DFT results

Calculations on the reaction Ru(EtCp)2 → C14H17Ru* + H* (by C-H scission; Ru(EtCp)2 = bis(ethylcyclopentadienyl)ruthenium) at a full inhibitor layer of acetic acid (bound by AcOH + OH* → C2H3O2* + H2O; 3.8 per nm²), less one molecule per cell, on native-oxide model for ruthenium consisting of a disordered RuO2 layer on Ru(0001) with 3.8 OH per square nanometre (1.57 nm² surface unit cell, gas-phase pressure of 10 Pa) with transition-state theory on optB88-vdW//r2SCAN+rVV10 (remark: not checked against measurements; from a constrained structure, not a true saddle; its electronic state is in doubt; one patch of a glass that a learned potential made; the product can fall back, so it assumes a further step that takes 1 s; the reference layer relaxed to a lower form; with estimated vibrations) yield a common logarithm of the net per-site reaction rate in s⁻¹ at 150 °C, competition from other reactions ignored of -12.6, a common logarithm of the net per-site reaction rate in s⁻¹ at 250 °C, competition from other reactions ignored of -12.9 and a common logarithm of the net per-site reaction rate in s⁻¹ at 350 °C, competition from other reactions ignored of -13.2.
With transition-state theory on ωB97M-V//r2SCAN+rVV10, we obtain for the reaction RuH(PhEt)* + H2 → RuH2(PhEt·H)* on Si(100)-(2×1), with one H on each dimer atom, carrying the product of Ru(PhEt)(Et-chd) → Ru(PhEt)* + Et-chd (1.18 nm² cell, gas at 10 Pa) (remark: not checked against measurements; a lower path may exist; the path runs on past a lower product; the precursor's own reaction is doubtful; the product can fall back, so it assumes a further step that takes 1 s; with estimated vibrations) a common logarithm of the net per-site reaction rate in s⁻¹ at 150 °C, competition from other reactions ignored of -22.9, a common logarithm of the net per-site reaction rate in s⁻¹ at 250 °C, competition from other reactions ignored of -20.3, a common logarithm of the net per-site reaction rate in s⁻¹ at 350 °C, competition from other reactions ignored of -18.6 and a common logarithm of the net per-site reaction rate in s⁻¹ at 450 °C, competition from other reactions ignored of -17.3.
With transition-state theory on rev-vdW-DF2//r2SCAN+rVV10, we obtain for the reaction O-H* + Hf(MeCp)2Me(OMe) → O-Hf(MeCp)2Me* + MeOH (Hf(MeCp)2Me(OMe) = methoxo(methyl)bis(methylcyclopentadienyl)hafnium) at a full inhibitor layer of ethanol (bound by EtOH + OH* → C2H5O* + H2O; 5.9 per nm²) on amorphous HfO2 with 6.7 OH per 100 Å² of surface (1.19 nm² surface unit cell, gas-phase pressure of 10 Pa) (remark: not checked against measurements; a surface atom is drawn up, over an unknown barrier; an unconfirmed saddle; one patch of a glass that a learned potential made; the separated products may be too high; with estimated vibrations) a common logarithm of the net per-site reaction rate in s⁻¹ at 150 °C, competition from other reactions ignored of -29.8, a common logarithm of the net per-site reaction rate in s⁻¹ at 250 °C, competition from other reactions ignored of -24.8 and a common logarithm of the net per-site reaction rate in s⁻¹ at 350 °C, competition from other reactions ignored of -21.5.
Calculations on the reaction Mo(PhEt)(PhEt·H)* + H2 → MoH(PhEt)(PhEt·H)* + H* (with that H on an atom that held the fragment) on amorphous Ta2O5 with 4.7 OH per nm², carrying the product of O-H* + Mo(PhEt)2 → O-Mo(PhEt)(PhEt·H)* (1.27 nm² cell, gas at 10 Pa) with transition-state theory on optB88-vdW//r2SCAN+rVV10 (remark: not checked against measurements; a higher saddle may lie on the way; a lower path may exist; includes a rearrangement of the surface; one patch of a glass that a learned potential made; the adsorbed and transition states count from slightly different forms of the surface; the precursor's own reaction is doubtful; the product can fall back, so it assumes a further step that takes 1 s; the reference surface isn't in its lowest form; the slab has a lower form; the surface rearranged as it relaxed; with estimated vibrations) yield a common logarithm of the net per-site reaction rate in s⁻¹ at 150 °C, competition from other reactions ignored of -21.4, a common logarithm of the net per-site reaction rate in s⁻¹ at 250 °C, competition from other reactions ignored of -19.0, a common logarithm of the net per-site reaction rate in s⁻¹ at 350 °C, competition from other reactions ignored of -17.4 and a common logarithm of the net per-site reaction rate in s⁻¹ at 450 °C, competition from other reactions ignored of -16.2.